r²SCAN-D4//ωB97X-D3(BJ) gives the gas-phase abstraction Ni(EtCp)2 + OH → Ni(cyclo[C(CHCH3)CHCHCHCH])(EtCp) + H2O (remark: the same calculation in ωB97M-V missed its lab check on transition metals' reaction enthalpies) an enthalpy change of the reaction at 298 K of -161.1 kJ/mol.
HSE06 on r²SCAN geometries gives a Zn atom (neighbours O at 1.86, 1.88 and 1.91 Å; nearest metal Ga at 3.06 Å; 4.62 Å from the defect) at an O vacancy (charge +1; the missing O was bonded to 1 Ga and 2 Zn; nearest metals Ga at 1.8 Å, Zn at 2.6 Å, Zn at 2.8 Å, In at 3.0 Å and Ga at 3.7 Å) in low-density amorphous InGaZnO4 (4.75 g/cm³) (remark: not checked against measurements; a learned potential made the glass; the isotropic part lacks core polarization; this form is never the stable one in HSE06) an isotropic part of the ⁶⁷Zn hyperfine interaction of 17.1 MHz, a ⁶⁷Zn hyperfine tensor eigenvalue closest to zero of 16.3 MHz, an intermediate-magnitude principal value of the ⁶⁷Zn hyperfine tensor of 16.9 MHz and a principal ⁶⁷Zn HFCC (largest in magnitude) of 18.2 MHz.
DFT-r2SCAN predicts that a free-standing 0.94 nm diameter [2-1-10] nanowire of hexagonal ruthenium in P63/mmc (14 atoms per unit cell) (remark: magnetic here, unlike the bulk, perhaps spuriously) has a mean relative bond-length change Δd/d_0 on relaxing the ideal bulk-truncated structure of -1.8 % and a greatest width of the nanowire between atomic centres of 8.7 Å.
PBEsol ΔSCF on r²SCAN+rVV10 geometries predicts that a Nb atom (bonded to 5 Cl, and to O of the surface) of intact adsorbed NbCl5 on a-SiO2 (4.1 OH/nm²) (adsorbed at an areal density of 0.69/nm²) (remark: not checked against measurements; one small patch, and a learned potential made the glass; the surface is metastable, as it has a lower form; less sure for a transition metal in a compound) has a Nb 3d5/2 core-level shift with respect to Nb bound to 5 Cl atoms in gaseous NbCl5 of -0.98 eV.